Calculated properties

r²SCAN run on CsCl-type TiOs finished: plasma frequency = 4.22 eV, rms band velocity at the Fermi level = 7.83 ×10⁵ m/s, interconnect figure of merit ρλ = 21.9 ×10⁻¹⁶ Ω m²